Simulation summary

Compound  Case  Functional  γ_surf [J/m^2]
ThCr2Si2-type BaRu2As2  (101) face, 7.8 Å film  rev-vdW-DF2  1.38